{"formula": "Al6P3AsSb2", "sg": "#6", "xc": "DFT (PBEsol)", "density ρ [g/cc]": 3.369, "average distance from each atom to its closest neighbor [Å]": 2.429, "a [Å]": 7.021, "unit-cell edge length b [Å]": 4.055, "c-axis lattice parameter [Å]": 9.922, "lattice angle β of the conventional cell [deg]": 90.12}
{"formula": "TaSbO5", "sg": "#26", "xc": "DFT (PBE)", "density ρ [g/cc]": 5.607, "average distance from each atom to its closest neighbor [Å]": 1.908, "a [Å]": 3.545, "unit-cell edge length b [Å]": 5.087, "c-axis lattice parameter [Å]": 12.57, "average nearest-neighbor distance at the 5-coordinate Sb site [Å]": 1.962}
{"formula": "K2AuNbO4", "sg": "#187", "xc": "DFT (PBE)", "density ρ [g/cc]": 5.028, "average distance from each atom to its closest neighbor [Å]": 2.146, "a [Å]": 3.706, "c-axis lattice parameter [Å]": 12.00, "average nearest-neighbor distance at the 3-coordinate K site [Å]": 2.572}
{"formula": "WMoN2", "sg": "#58", "xc": "DFT-LDA", "remark": "doubtful: the cells may differ in a second way, such as a distortion that only some of them made, so their differences needn't come from the stated change", "density ρ [g/cc]": 13.10, "average distance from each atom to its closest neighbor [Å]": 2.155}
{"formula": "NiMnO3", "sg": "#146", "xc": "DFT (PBEsol)", "density ρ [g/cc]": 5.883, "average distance from each atom to its closest neighbor [Å]": 1.889, "a [Å]": 4.848, "c-axis lattice parameter [Å]": 13.45, "average nearest-neighbor distance at the 6-coordinate Ni site [Å]": 2.011}
{"formula": "Ba2Si", "sg": "#225", "case": "+0.75% biaxial strain in the (001) plane", "xc": "DFT (PBEsol)", "density ρ [g/cc]": 4.139, "average distance from each atom to its closest neighbor [Å]": 3.404, "shortest Ba–X distance (X in the first shell) [Å]": 3.404, "maximum distance from Ba to its first-shell neighbors [Å]": 3.404, "strain along the (001) plane normal [%]": -0.393}
{"formula": "TeMoO6", "sg": "#87", "xc": "DFT (PBE)", "density ρ [g/cc]": 4.937, "average distance from each atom to its closest neighbor [Å]": 1.903, "a [Å]": 5.307, "c-axis lattice parameter [Å]": 7.633, "average nearest-neighbor distance at the 5-coordinate Te site [Å]": 1.921}
{"formula": "BaZnBiF", "sg": "#129", "xc": "DFT (PBE)", "density ρ [g/cc]": 6.936, "average distance from each atom to its closest neighbor [Å]": 2.777, "a [Å]": 4.568, "c-axis lattice parameter [Å]": 9.882, "average nearest-neighbor distance at the 4-coordinate Bi site [Å]": 2.857}
{"formula": "TiTaAg2", "sg": "#123", "xc": "DFT (PBE)", "density ρ [g/cc]": 10.61, "average distance from each atom to its closest neighbor [Å]": 2.855, "a [Å]": 2.855, "c-axis lattice parameter [Å]": 8.540, "average nearest-neighbor distance at the 12-coordinate Ag site [Å]": 2.911}
{"formula": "VNbO4", "sg": "#51", "case": "spins alternating (010) planes", "xc": "DFT (PBEsol)", "density ρ [g/cc]": 3.420, "average distance from each atom to its closest neighbor [Å]": 1.852}
{"formula": "RuCo3PdSi10", "sg": "#44", "xc": "r2SCAN meta-GGA", "density ρ [g/cc]": 5.426, "average distance from each atom to its closest neighbor [Å]": 2.310, "a [Å]": 3.799, "unit-cell edge length b [Å]": 5.547, "c-axis lattice parameter [Å]": 19.32, "average nearest-neighbor distance at the 8-coordinate Pd site [Å]": 2.474}
{"formula": "Fe2MnNiB2", "sg": "#42", "xc": "DFT (PBE)", "density ρ [g/cc]": 7.513, "average distance from each atom to its closest neighbor [Å]": 2.154, "a [Å]": 4.251, "unit-cell edge length b [Å]": 7.166, "c-axis lattice parameter [Å]": 7.166, "average nearest-neighbor distance at the 15-coordinate Mn site [Å]": 2.498}
{"formula": "NaBaTiBiO6", "sg": "#216", "case": "-2% uniaxial strain along [001]", "xc": "DFT (PBE)", "density ρ [g/cc]": 6.293, "average distance from each atom to its closest neighbor [Å]": 2.159, "shortest O–X distance (X in the first shell) [Å]": 1.932, "maximum distance from O to its first-shell neighbors [Å]": 2.116, "average transverse strain [%]": 0.444}
{"formula": "RhNi", "sg": "R-3m", "xc": "DFT (PBEsol)", "remark": "doubtful", "density ρ [g/cc]": 10.94}
{"formula": "YHf2TaO8", "sg": "#82", "xc": "r2SCAN meta-GGA", "density ρ [g/cc]": 9.076, "average distance from each atom to its closest neighbor [Å]": 1.997, "a [Å]": 5.132, "c-axis lattice parameter [Å]": 10.49, "average nearest-neighbor distance at the 8-coordinate Y site [Å]": 2.324}
{"formula": "InCo", "sg": "#221", "xc": "DFT (PBEsol)", "density ρ [g/cc]": 9.916, "average distance from each atom to its closest neighbor [Å]": 2.664, "a [Å]": 3.076, "average nearest-neighbor distance at the 8-coordinate In site [Å]": 2.664}